Simulation summary

According to PET-OMat-S (machine-learned potential), cubic La3GaC (space group Pm-3m) (same cell size and shape as Gd3GaC) (remark: without LO-TO splitting) has a top zone-centre optical mode of 202 1/cm.
At the r2SCAN meta-GGA level, BaMgAsF (space group P4/nmm) (on the lattice of BaMgPF) shows an average nearest-neighbour interatomic distance of 2.638 Å and an average of the 4 shortest interatomic distances from the As site of 2.653 Å.
At the MACE-MPA-0 (machine-learned potential) level, tetragonal Pb2BiNbO6 (space group P4/mmm) (remark: without LO-TO splitting) shows a top zone-centre optical mode of 690 1/cm.
According to DFT-LDA, SrCaCdGa (space group F-43m) has a wavenumber of the lowest-lying optical phonon at the Brillouin zone centre (negative if imaginary) of 70.04 1/cm.
According to DFT-LDA, trigonal InAl3SbAs3 (space group P3m1) has a hole conductivity effective mass (directional harmonic mean) of 0.183 m_e.
At the r2SCAN meta-GGA level, SrPdSb (space group P-6m2) (+1% uniaxial strain along [1-100]) shows a mean transverse strain ε_trans of -0.361 %.
According to HSE06 hybrid DFT, tetragonal KGaTe2 (space group I4/mcm) has a ΔE_f of -0.82 eV/atom.
At the r2SCAN+rVV10 level, hexagonal Hf4Al3 (space group P6/mmm) shows a D(E) averaged from about 0.2 eV below to about 0.2 eV above E_F of 0.358 states/eV per atom.
According to DFT (PBEsol), tetragonal AgLaZnIn2 (space group I-4m2) has a ρ × λ parallel to the c axis of 12.91 10⁻¹⁶ Ω m².
According to DFT (PBEsol), tetragonal MgGa2Ge (space group P4/mmm) has a ΔE_f of -0.05 eV/atom.
According to B1WC, orthorhombic FrPtH (space group Cmcm) has a theoretical lowest direct bandgap of 1.434 eV.
According to DFT (PBEsol), trigonal LaLuO3 (lanthanum lutetium oxide) (space group P3m1) (pressurized to 12 GPa) has a wavenumber of the lowest-lying optical phonon at the Brillouin zone centre (negative if imaginary) of 113.5 1/cm, an average κ_L at 300 K of 10.39 W m-1 K-1, a κ_L perpendicular to c at 300 K of 9.795 W m-1 K-1, a c-axis lattice thermal conductivity at 300 K of 11.59 W m-1 K-1 and a Tr(κ_L)/3 at 300 K with zero isotopic mass variance of 10.39 W m-1 K-1.